BiLi3O4 (P2/c), neutral lithium monovacancy (site 2 of 3), relative to the pure elements, supercell of 32 atoms by vdW-DF-cx (remark: doubtful: it includes the strain energy of another functional's geometry) -> energy of formation 5.05 eV
BaMg4In8 (C2/m), neutral N interstitial, 26-atom cell by DFT (PBEsol) -> density of states within about 0.4 eV of the Fermi energy 0.388 states/eV per atom
Ti5NiSb3 (P63/mcm), Hf substituting for Ti (8-fold site), 1 in 20 by SevenNet-0 (machine-learned potential) -> ΔE_sub 0.24 eV
ScPtNiGa (P63mc), (10-10) surface, 10.8 Å film by HISS+SOC -> work function Φ 3.80 eV
calcite-type FeBO3 (R-3c), neutral B vacancy, 40-atom cell by HSE06 hybrid DFT -> calculated largest energy gap near the Fermi level 1.564 eV, calculated energy separation between the highest filled and lowest empty states 1.564 eV, net spin magnetisation per cell 3 μB, maximum site-projected spin moment 4.247 μB
K2MnI2Cl4 (I4/mmm) by r2SCAN meta-GGA (remark: doubtful: the cell and its end members may not have kept one structure) -> formation energy referenced to the Fm-3m phases of K2MnCl6 and K2MnI6 17.88 meV per atom
Au2In (I4/mmm), Ni substituting for Au, 1 in 18 by SevenNet-0 (machine-learned potential) -> ΔE_sub 0.37 eV
Zn3Au2 (P-3m1) by HSE06 hybrid DFT -> calculated energy gap 0.00 eV
HgMnK2Cl6 (P-1) by r²SCAN+rVV10 (remark: not the ground state; doubtful: it includes the strain energy of another functional's geometry) -> heat of formation -1.67 eV per atom
Zr5AgSn3 (P63/mcm), Ga substituting for Sn, 16.7% Ga by DFT (PBEsol) -> density of states within about 0.4 eV of the Fermi energy 0.742 states/eV per atom
CaSrBa2S4 (P2/m), selenium-on-sulfur substitution (next to 3 Ba, 2 Ca and 1 Sr), 12.5% Se doping by HSE06 hybrid DFT -> calculated largest energy gap near the Fermi level 3.058 eV, calculated energy separation between the highest filled and lowest empty states 3.058 eV
AgRh4La2As3 (P-4m2), neutral antisite silver on the lanthanum sublattice, 30 atoms per supercell by HSE06 hybrid DFT -> density of states within about 0.4 eV of the Fermi energy 0.366 states/eV per atom